{"compound": "C4H12I4N2", "space_group": "P-1", "system": "at 1.5 GPa", "method": "PBEsol", "remark": "without LO-TO splitting", "maximum zone-center phonon frequency (no LO-TO splitting) [1/cm]": 3068}
{"compound": "VFe2Al", "space_group": "Fm-3m", "system": "biaxially strained by +1% in the (001) plane, cell otherwise fixed", "method": "LDA", "remark": "without LO-TO splitting", "maximum zone-center phonon frequency (no LO-TO splitting) [1/cm]": 387}
{"compound": "Ta2Ag3", "space_group": "I4/mmm", "method": "MACE-MPA-0 (machine-learned potential)", "remark": "without LO-TO splitting", "maximum zone-center phonon frequency (no LO-TO splitting) [1/cm]": 151}
{"compound": "BaSrMg2Zn2N4", "space_group": "Amm2", "method": "PET-MAD-S 1.6 (machine-learned potential)", "remark": "without LO-TO splitting", "maximum zone-center phonon frequency (no LO-TO splitting) [1/cm]": 764}
{"compound": "CaGd2NiO5", "space_group": "Immm", "method": "PET-OMat-S (machine-learned potential)", "remark": "without LO-TO splitting", "maximum zone-center phonon frequency (no LO-TO splitting) [1/cm]": 790}
{"compound": "RbMgAuTe2", "space_group": "I-4m2", "method": "PBEsol", "remark": "without LO-TO splitting", "maximum zone-center phonon frequency (no LO-TO splitting) [1/cm]": 255}
{"compound": "Ge4S2SeTe", "space_group": "R3m", "method": "PET-OMat-S (machine-learned potential)", "remark": "without LO-TO splitting", "maximum zone-center phonon frequency (no LO-TO splitting) [1/cm]": 251}
{"compound": "Ti2VNi3", "space_group": "R-3m", "method": "PET-OMat-S (machine-learned potential)", "remark": "without LO-TO splitting", "maximum zone-center phonon frequency (no LO-TO splitting) [1/cm]": 374}
{"compound": "Li3VSe4", "space_group": "Imm2", "method": "MACE-MPA-0 (machine-learned potential)", "remark": "without LO-TO splitting", "maximum zone-center phonon frequency (no LO-TO splitting) [1/cm]": 416}
{"compound": "Cr2NiSn3", "space_group": "Cmmm", "method": "PET-OMat-S (machine-learned potential)", "remark": "without LO-TO splitting", "maximum zone-center phonon frequency (no LO-TO splitting) [1/cm]": 255}
{"compound": "C22F14", "space_group": "C2/m", "method": "HSE06+D3", "remark": "without LO-TO splitting", "maximum zone-center phonon frequency (no LO-TO splitting) [1/cm]": 2350}
{"compound": "C2N2O6S2", "space_group": "C2/c", "system": "at 4.5 GPa", "method": "rVV10", "remark": "doubtful: the cell isn't fully relaxed; without LO-TO splitting", "maximum zone-center phonon frequency (no LO-TO splitting) [1/cm]": 1646}